## H-terminated Ge(001)-(2×1) under −1.5% biaxial strain, reaction H* + H* → H2(g) (recombinative desorption) at neighbouring atoms of two dimers in one row (Ge-H and Ge-H), surface supercell of 2.48 nm²
r2SCAN+rVV10 results
remark: this method missed its lab check on barriers
activation energy: 1.65 eV
reverse activation energy from the adsorbed products: 0.03 eV
overall energy barrier including desorption (largest rise from any state to a later one): 1.65 eV

## amorphous Si3N4 surface bearing 4.3 fluorine atoms and 4.3 NH groups per square nanometer, etch step (*N)SiF3 + HF(g) + HF(g) → *NH + HF(g) + SiF4(g) (HF breaking the last Si-N back bond, with a second HF as the proton's relay; once the site has reacted with 2 HF), scission of the 1.68 Å bond at the Si with starting bonds Si-F 1.57, 1.57, 1.58 Å and Si-N 1.68 Å, in-plane cell area 1.16 nm²
r2SCAN+rVV10 results
remark: this method missed its lab check on barriers; a higher saddle may lie on the way; a proton is already shared or passed in the adsorbed state; its edge-sharing tetrahedra may be unusually reactive; one patch of a glass that a learned potential made; one site of one small amorphous model; the reference surface relaxed to a lower form; the surface is metastable, as it has a lower form
barrier height ΔE‡ above the adsorbed pre-reaction complex: 1.44 eV

## bare Pt(111) surface, reaction Ti(NMe2)4 → Ti(NMe2)3* + NMe2* (dissociative adsorption), surface supercell of 1.07 nm²
rev-vdW-DF2//r2SCAN+rVV10 results
remark: r2SCAN+rVV10 missed its lab check on barriers; a higher saddle may lie on the way; its electronic state is in doubt; other bonds change too; the saddle covers only a later part of the step
ΔE‡ (from the adsorbed state): 0.70 eV
transition-state energy relative to the separated reactants: -2.10 eV
overall kinetic barrier (largest cumulative energy climb between any state and a later one): 0.70 eV

## OH-terminated α-cristobalite SiO2(101) with 4.9 OH nm⁻² as single silanols, reaction O-H* + Nb(OEt)5 → O-Nb(OEt)4* + EtOH (first ligand exchange), simulation cell of area 1.63 nm²
r2SCAN+rVV10 results
remark: this method missed its lab check on barriers
intrinsic activation energy (adsorbed state to transition state): 0.03 eV
transition-state energy relative to the separated reactants: -1.57 eV
reverse activation energy relative to the adsorbed products: 0.39 eV
overall energy barrier including desorption (largest rise from any state to a subsequent one): 1.03 eV

## unpassivated monoclinic HfO2(-111) surface, reaction SiCl3* → SiCl2* + Cl* (further dissociation; following Si2Cl6 → SiCl3* + SiCl3*; the grafted Si is bonded to one O of the surface; SiCl3 = trichlorosilyl), surface supercell of 1.31 nm²
RPBE//r2SCAN+rVV10 results
remark: not checked against measurements
highest minimum-to-saddle barrier: 1.19 eV
reverse barrier (largest rise from a minimum to a saddle): 0.68 eV

## a-Si:H with C_H = 10 at.% (simulation cell: H12Si108), reaction Si-H + NH3 → Si-NH2 + H2 of one molecule with one Si-H bond, avg. over 3 typical bond sites
r2SCAN on r2SCAN+rVV10 geometries results
remark: barely checked against measurements; a learned potential made the glass; probably about 0.2 eV too low, to judge by coupled cluster on molecules; counts from a state in which the molecule or bond has already parted; at some sites the molecule is no longer intact at the start; at some sites it includes the molecule's move from another atom, where it may react more easily
barrier to reaction from the molecule's energetically most favourable state beside the bond: 0.81 eV

## amorphous phase of InGaZnO4, reaction In-O + H2 → In-H + H-O of one molecule with one In-O bond, for one 2.2 Å bond chosen for a low-energy transition state, attacked In bonded to 5 O, leaving O bonded to 2 Zn and 2 In at 103°, 104° and 105° to that bond
rev-vdW-DF2 on r2SCAN+rVV10 geometries results
remark: barely checked against measurements; a learned potential made the glass; other bonds change too; probably about 0.2 eV too low, to judge by coupled cluster on molecules; the search is unsure in glasses with a metal; reducing the cations instead may be far more favourable; next to no barrier is left with zero-point energy
barrier to reaction from the molecule's energetically most favourable state beside the bond: 0.01 eV

## pristine bixbyite Sc2O3(111) surface, ligand transfer O* + SF4 → O-SF3* + F*, which hands F to a top Sc atom (originally bonded to 5 O), cell area 1.67 nm²
ωB97M-V//r2SCAN+rVV10 results
remark: not checked against measurements; a barrierless path may exist; the ligand ends on another atom
barrier height measured from the adsorbed state: 0.01 eV
transition-state energy relative to the separated reactants: -0.87 eV
backward reaction barrier: 0.99 eV

## bare Ag(111), reaction WCl5 → WCl4* + Cl* (dissociative adsorption), 1.15 nm² cell
rev-vdW-DF2//r2SCAN+rVV10 results
remark: r2SCAN+rVV10 missed its lab check on barriers
ΔE‡ (from the adsorbed state): 0.43 eV
transition-state energy relative to the separated reactants: -0.81 eV
backward reaction barrier: 0.26 eV
overall kinetic barrier (largest cumulative energy climb between any state and a later one): 0.43 eV

## H/Si0.5Ge0.5(100)-(2×1) at a coverage of one H on each dimer atom, etch step (*Ge)(*Si)GeH2 → the surface without it + GeH2(g) (GeH2 leaving; once the site has reacted with 1 H2), at the Ge that starts bonded to H at 1.53, H at 1.54, Si at 2.39 and Ge at 2.43 Å, whose 2.39 Å bond breaks, whose 2.43 Å bond breaks, 1.22 nm² cell
HSE06-D3(BJ)//r2SCAN+rVV10 results
remark: r2SCAN+rVV10 missed its lab check on barriers; no saddle was found; one random arrangement of the alloy
activation energy: 4.29 eV

## alpha-AlF3 (01-12), 5-fold coordinated site, ligand transfer F* + B(CH3)3 → CH3* + BF(CH3)2, which hands CH3 to a top Al atom (originally bonded to 5 F), cell area 1.92 nm²
rev-vdW-DF2//r2SCAN+rVV10 results
remark: r2SCAN+rVV10 missed its lab check on barriers
barrier height measured from the adsorbed state: 0.66 eV
transition-state energy relative to the separated reactants: 0.11 eV
reverse activation energy from the adsorbed products: 0.11 eV
overall barrier including desorption (largest rise from any state to a later one): 1.71 eV

## bare Ni(111) surface, reaction AlMe3 → AlMe2* + Me* (dissociative adsorption), surface supercell of 0.83 nm²
r2SCAN+rVV10 results
remark: this method missed its lab check on barriers; a lower path may exist
ΔE‡ (from the adsorbed state): 0.00 eV
transition-state energy relative to the separated reactants: -1.72 eV
backward reaction barrier: 0.35 eV

## otherwise clean AlAs(110), reaction Ga(CH3)2* → GaCH3* + CH3* (decomposition of an adsorbed fragment; the group's CH3 moves to a surface Al atom that is three or more bonds from its site, and its Ga atom bonds to a surface As atom that is two bonds from its site) at two bonded surface atoms (Al-CH3 and As-Ga(CH3)2), 1.36 nm² cell
rev-vdW-DF2//r2SCAN+rVV10 results
remark: r2SCAN+rVV10 missed its lab check on barriers
activation energy: 0.67 eV
backward reaction barrier: 0.24 eV

## amorphous phase of SnO2, reaction Sn-O + H2O → Sn-OH + H-O of one molecule with one Sn-O bond, bond with the minimum transition-state energy among those sampled
rev-vdW-DF2 on r2SCAN+rVV10 geometries results
remark: barely checked against measurements; a learned potential made the glass; probably about 0.2 eV too low, to judge by coupled cluster on molecules; the search is unsure in glasses with a metal; the molecule may have easier ways to react; the attacked bond doesn't fully break
barrier to reaction from the molecule's energetically most favourable state beside the bond: 0.02 eV

## amorphous phase of GeS2, reaction S-S + H2 → S-H + H-S of one molecule with one S-S bond, at one 2.05 Å bond picked for a low transition state and as typical, with the attacked S bonded to 1 S and 1 Ge, and the leaving S to 1 S and 1 Ge at an angle of 100° to the bond
r2SCAN on r2SCAN+rVV10 geometries results
remark: barely checked against measurements; a learned potential made the glass; other bonds change too; probably about 0.2 eV too low, to judge by coupled cluster on molecules
barrier to reaction from the molecule's energetically most favourable state beside the bond: 1.96 eV

## bare tetragonal SrTiO3(001), TiO2-ended, etch step *TiF3 + HF(g) → *TiF3-F + H (on 1 O), where F is shared with Ti, Sr and Sr (HF splitting its H-F bond; once the site has reacted with 3 HF), 1.21 nm² cell
ωB97M-V//r2SCAN+rVV10 results
remark: not checked against measurements
activation energy barrier, intermediate as reference: 0.52 eV
transition-state energy relative to the separated reactants: -0.45 eV